Simulation summary

ZnPbCdMgSe<sub>4</sub> (space group I-4), +1% [110] uniaxial strain | DFT (PBEsol) | calculated band gap: 1.19 eV
In<sub>2</sub>AgCu<sub>3</sub>Au<sub>2</sub> (space group C222) | DFT (PBEsol) | calculated band gap: 0.00 eV
La4PAsSb2 (space group P2/m), +1% uniaxial strain along [001], other dimensions held | hybrid DFT (HSE06) | calculated band gap: 0.00 eV
InAl5N4As2 (space group R3), +2.4% biaxial strain in the (0001) plane | hybrid DFT (HSE06) | calculated band gap: 1.59 eV
W<sub>2</sub>RuN<sub>3</sub> (space group R32) | optB88-vdW | calculated band gap: 0.00 eV
SrCaLa2Au (space group P4/mmm) | vdW-DF-cx | calculated band gap: 0.00 eV
AgLi<sub>3</sub>Cl<sub>4</sub> (space group R3m) | DD-PBE0 | calculated band gap: 6.05 eV
Ga<sub>5</sub>RhZr<sub>3</sub> (space group P-62m) | hybrid DFT (HSE06) | calculated band gap: 0.00 eV
AlGe<sub>2</sub>Sb (space group I-42d), (001)-plane biaxial strain: +1.6% | HISS | calculated band gap: 0.91 eV
CuCd<sub>5</sub> (space group P4/mmm), in the Au<sub>5</sub>Cu lattice | DFT (r2SCAN) | calculated band gap: 0.00 eV
Ba2FeTaO6 (space group Fm-3m) | optB88-vdW (remark: not the ground state; doubtful: the gap is so narrow that the bands may be crossed or inverted) | calculated band gap: 0.09 eV
Sc3AlN4 (space group Pm-3m), at 10 GPa | hybrid DFT (HSE06) | calculated band gap: 1.35 eV
NiWO4 (space group P2/c), +1.5% biaxial strain in the (010) plane | PBEsol+DMFT (remark: not the ground state) | calculated band gap: 3.22 eV; vs measured: unstrained NiWO4 (wolframite, P2/c): band gap 2.97 eV
RuLiBr<sub>4</sub> (space group I-4) | PBEsol+SOC (remark: doubtful: a missing or small moment may come from starting with too little spin, or none) | calculated band gap: 0.40 eV
Hg2Zn3S4Se (space group R3m) | optB88-vdW | calculated band gap: 0.26 eV
Ni<sub>2</sub>PtCo (space group F222) | hybrid DFT (HSE06) | calculated band gap: 0.00 eV
In<sub>2</sub>HgCu<sub>2</sub>SeS<sub>4</sub> (space group Cm) | hybrid DFT (HSE06) | calculated band gap: 0.74 eV
AuAgBr<sub>4</sub> (space group C2/c) | r²SCAN+D3(BJ)-ATM+SOC | calculated band gap: 0.47 eV
Cu<sub>2</sub>PbSrO<sub>2</sub>Se<sub>2</sub> (space group P3m1) | DFT-LDA | calculated band gap: 0.00 eV
pseudocubic Si<sub>3</sub>P<sub>4</sub> (space group P-43m), (110)-plane biaxial strain: +1.5% | hybrid DFT (HSE06) | calculated band gap: 1.01 eV
chlorine azide (N<sub>3</sub>Cl) (space group Cmc2<sub>1</sub>) | HISS | calculated band gap: 4.61 eV
Zn<sub>5</sub>HgMg<sub>2</sub>Se<sub>8</sub> (space group P3m1) | GW (G0W0 from PBEsol) | calculated band gap: 1.33 eV
Ru2CuPtO8 (space group Immm, orthorhombic) | r²SCAN-L | calculated band gap: 0.00 eV
In5GaS8 (space group I-4), -2% uniaxial strain along [110] | hybrid DFT (HSE06) | calculated band gap: 0.00 eV